Computed values

## caesium hexafluoroarsenate (R-3)
r2SCAN meta-GGA results
ρ_calc: 3.90 g/cm³
energy above the lowest-energy combination of other phases: -293 meV per atom